Calculated properties

Compound; Symmetry; Method; Remark; Result
Ga5RhLa; P4/mmm; r²SCAN; metallic, and in good metals electrons carry most of the heat; "electronic thermal conductivity by Wiedemann Franz at 300 K (PBEsol) 39 W/(m K); bulk over shear modulus 1.63; longitudinal sound speed 4.66 km/s; transverse sound speed 2.71 km/s; mean sound speed 3.01 km/s; Debye temperature 333 K; minimum lattice thermal conductivity 0.78 W/(m K)"
In3WTi4; P4/mmm; r²SCAN; metallic, and in good metals electrons carry most of the heat; "electronic thermal conductivity by Wiedemann Franz at 300 K 8.5 W/(m K); bulk over shear modulus 2.10; longitudinal sound speed 4.75 km/s; transverse sound speed 2.56 km/s; mean sound speed 2.86 km/s; Debye temperature 323 K; minimum lattice thermal conductivity 0.79 W/(m K)"
AuAgMgSr; R3m; r²SCAN; metallic, and in good metals electrons carry most of the heat; "electronic thermal conductivity by Wiedemann Franz at 300 K 72 W/(m K); bulk over shear modulus 2.11; longitudinal sound speed 3.24 km/s; transverse sound speed 1.75 km/s; mean sound speed 1.95 km/s; Debye temperature 198 K; minimum lattice thermal conductivity 0.43 W/(m K)"
LaRhAs; I41md; r²SCAN; metallic, and in good metals electrons carry most of the heat; "electronic thermal conductivity by Wiedemann Franz at 300 K 8.8 W/(m K); bulk over shear modulus 3.56; longitudinal sound speed 4.42 km/s; transverse sound speed 2.00 km/s; mean sound speed 2.25 km/s; Debye temperature 239 K; minimum lattice thermal conductivity 0.60 W/(m K)"
Ga2ZnAgLa; I-4m2; r²SCAN; metallic, and in good metals electrons carry most of the heat; "electronic thermal conductivity by Wiedemann Franz at 300 K 49 W/(m K); bulk over shear modulus 1.83; longitudinal sound speed 4.38 km/s; transverse sound speed 2.46 km/s; mean sound speed 2.74 km/s; Debye temperature 298 K; minimum lattice thermal conductivity 0.69 W/(m K)"
Ni3Cu; R-3m; r²SCAN; metallic, and in good metals electrons carry most of the heat; "electronic thermal conductivity by Wiedemann Franz at 300 K (PBEsol) 320 W/(m K); bulk over shear modulus 2.22; longitudinal sound speed 5.93 km/s; transverse sound speed 3.15 km/s; mean sound speed 3.52 km/s; Debye temperature 475 K; minimum lattice thermal conductivity 1.4 W/(m K)"
Al3Zr4; P6/mmm; r²SCAN; metallic, and in good metals electrons carry most of the heat; "electronic thermal conductivity by Wiedemann Franz at 300 K 32 W/(m K); bulk over shear modulus 1.30; longitudinal sound speed 6.52 km/s; transverse sound speed 4.02 km/s; mean sound speed 4.43 km/s; Debye temperature 488 K; minimum lattice thermal conductivity 1.1 W/(m K)"
Zr2V3W; R-3m; r²SCAN; metallic, and in good metals electrons carry most of the heat; "electronic thermal conductivity by Wiedemann Franz at 300 K (PBEsol) 13 W/(m K); bulk over shear modulus 4.29; longitudinal sound speed 4.63 km/s; transverse sound speed 1.95 km/s; mean sound speed 2.21 km/s; Debye temperature 255 K; minimum lattice thermal conductivity 0.72 W/(m K)"